Computed values

crystal  symmetry  case  functional  result
CaMn$_3$Cl$_8$  R$\bar{3}$m  calculated at 300 K  r2SCAN+U+rVV10  phonon thermal conductivity (κ$_{ph}$) 2.4 W/(m K); k$_L$ (no isotope scattering) 2.4 W/(m K); κ$_L$ at 100 nm grain size 1.9 W/(m K); lattice thermal diffusivity 1.5 mm²/s; constant-volume volumetric heat capacity ρc_v 1.62 MJ/(m³ K); specific-heat-weighted anharmonic phonon linewidth in percent of frequency 3.5
Mg$_2$ScCr$_3$S$_8$  R$\bar{3}$m  calculated at 300 K  r2SCAN  phonon thermal conductivity (κ$_{ph}$) 15 W/(m K); k$_L$ (no isotope scattering) 15 W/(m K); κ$_L$ at 100 nm grain size 6.9 W/(m K); lattice thermal diffusivity 8.1 mm²/s; constant-volume volumetric heat capacity ρc_v 1.87 MJ/(m³ K); specific-heat-weighted anharmonic phonon linewidth in percent of frequency 0.66
Sr$_2$MgBiSb  Cmc2$_1$  calculated at 300 K  r2SCAN+rVV10  phonon thermal conductivity (κ$_{ph}$) 1.8 W/(m K); k$_L$ (no isotope scattering) 1.8 W/(m K); κ$_L$ at 100 nm grain size 1.3 W/(m K); lattice thermal diffusivity 1.6 mm²/s; constant-volume volumetric heat capacity ρc_v 1.16 MJ/(m³ K); specific-heat-weighted anharmonic phonon linewidth in percent of frequency 1.6
Sr2Mn2O5  Pbam  at 300 K  r2SCAN+U  phonon thermal conductivity (κ$_{ph}$) 5.0 W/(m K); k$_L$ (no isotope scattering) 5.1 W/(m K); κ$_L$ at 100 nm grain size 3.9 W/(m K); lattice thermal diffusivity 1.9 mm²/s; constant-volume volumetric heat capacity ρc_v 2.67 MJ/(m³ K); specific-heat-weighted anharmonic phonon linewidth in percent of frequency 2.1
Sr$_2$YbTaO$_6$  P2$_1$/c  calculated at 600 K  r2SCAN  phonon thermal conductivity (κ$_{ph}$) 2.0 W/(m K); k$_L$ (no isotope scattering) 2.0 W/(m K); κ$_L$ at 100 nm grain size 1.8 W/(m K); lattice thermal diffusivity 0.72 mm²/s; constant-volume volumetric heat capacity ρc_v 2.83 MJ/(m³ K); specific-heat-weighted anharmonic phonon linewidth in percent of frequency 6.7
Al$_4$SnS$_7$  Pc  calculated at 600 K  r2SCAN  phonon thermal conductivity (κ$_{ph}$) 0.80 W/(m K); k$_L$ (no isotope scattering) 0.80 W/(m K); κ$_L$ at 100 nm grain size 0.69 W/(m K); lattice thermal diffusivity 0.47 mm²/s; constant-volume volumetric heat capacity ρc_v 1.70 MJ/(m³ K); specific-heat-weighted anharmonic phonon linewidth in percent of frequency 6.4
beta-Ge$_3$N$_4$  -  calculated at 300 K  r2SCAN  κ$_{ph}$ ∥ a 39 W/(m K); lattice contribution to the b-axis thermal conductivity 39 W/(m K); lattice thermal conductivity along the c axis 100 W/(m K)
AuAsO$_2$  C2  calculated at 300 K  r2SCAN+rVV10  phonon thermal conductivity (κ$_{ph}$) 2.4 W/(m K); k$_L$ (no isotope scattering) 2.4 W/(m K); κ$_L$ at 100 nm grain size 1.8 W/(m K); lattice thermal diffusivity 1.2 mm²/s; constant-volume volumetric heat capacity ρc_v 1.90 MJ/(m³ K); specific-heat-weighted anharmonic phonon linewidth in percent of frequency 2.4
Sr$_6$YSc(BO$_3$)$_6$  R$\bar{3}$  calculated at 600 K  r2SCAN  phonon thermal conductivity (κ$_{ph}$) 1.1 W/(m K); k$_L$ (no isotope scattering) 1.1 W/(m K); κ$_L$ at 100 nm grain size 1.1 W/(m K); lattice thermal diffusivity 0.39 mm²/s; constant-volume volumetric heat capacity ρc_v 2.86 MJ/(m³ K); specific-heat-weighted anharmonic phonon linewidth in percent of frequency 6.8
double perovskite LiSm$_2$OsO$_6$  -  calculated at 600 K  r2SCAN  κ$_{ph}$ ∥ a 1.9 W/(m K); lattice contribution to the b-axis thermal conductivity 1.9 W/(m K); lattice thermal conductivity along the c axis 2.0 W/(m K)
Sr2ZnN2  I4/mmm  at 300 K  r2SCAN  phonon thermal conductivity (κ$_{ph}$) 7.2 W/(m K); k$_L$ (no isotope scattering) 7.4 W/(m K); κ$_L$ at 100 nm grain size 5.1 W/(m K); lattice thermal diffusivity 3.8 mm²/s; constant-volume volumetric heat capacity ρc_v 1.89 MJ/(m³ K); specific-heat-weighted anharmonic phonon linewidth in percent of frequency 2.1
La$_5$O$_2$NS$_4$  C2/m  calculated at 300 K  r2SCAN  phonon thermal conductivity (κ$_{ph}$) 3.0 W/(m K); k$_L$ (no isotope scattering) 3.0 W/(m K); κ$_L$ at 100 nm grain size 2.1 W/(m K); lattice thermal diffusivity 1.8 mm²/s; constant-volume volumetric heat capacity ρc_v 1.68 MJ/(m³ K); specific-heat-weighted anharmonic phonon linewidth in percent of frequency 2.2